DFT results

DFT-PBEsol predicts that the band of the Si-O stretch of O bonded to Si and Sn (mixed with the Sn-O stretch of O bonded to Si and Sn; one mode per cell) at the reacting site before the step Sn-O-H* + HfCl4 → Sn-O-HfCl3* + HCl (earlier: SnCl4 binds at O-H and loses Cl as HCl, then H2O replaces the grafted group's Cl with OH, releasing HCl (three times)) on α-cristobalite SiO2(101) with 4.9 single silanols per nm² (1.6 nm² cell) (remark: such values missed their lab check in r2SCAN+rVV10) has a harmonic wavenumber of 1025 cm-1.

r2SCAN ΔSCF on r2SCAN+rVV10 geometries gives a C atom (in C4F5; bonded to C and F, and to O of the surface) of reacted hexafluorobutadiene (split into C4F5 (on Mg and O) and F (on Mg)) on clean MgO(100) (adsorption density 0.71 nm⁻²) (remark: its lab check passed, but had no case like this; other products may be lower) a core-level C 1s binding energy (from the vacuum level of the adsorbate-free surface, calibrated to one measured line) of 293.14 eV.

HISS gives a complex of a substitutional As impurity at the Si site and the Si vacancy in 4H-carborundum (hexagonal and quasi-cubic Si sites, net spin 1 μB at charge -2 and 0 μB at charge -3, metastable configuration at charge -2) (remark: such values missed their lab check) a relaxation energy (charge -2, from the geometry of charge -3) of 0.46 eV, a Huang Rhys factor (charge -2, from the geometry of charge -3) of 6.0, an effective phonon energy (charge -2, along the -2/-3 configuration coordinate) of 71 meV, a relaxation energy (charge -3, from the geometry of charge -2) of 0.48 eV, a Huang Rhys factor (charge -3, from the geometry of charge -2) of 5.9 and an effective phonon energy (charge -3, along the -2/-3 configuration coordinate) of 75 meV.

DFT-PBEsol gives Ag impurity at the bcc Mo Σ5 (310)[001] symmetric tilt GB (number of solute atoms per unit GB area = 1.27 nm⁻²) (remark: the same calculation in r2SCAN missed its lab check) a segregation energy from its most stable site in bulk Mo (negative if bound) (most stable site) of -0.67 eV.